First-principles data

Ag4AlGa3Te8 (space group #1); HSE; volume: 30.5 Å³/atom
Pb2CdTe3 (space group #71); r²SCAN; volume: 32.6 Å³/atom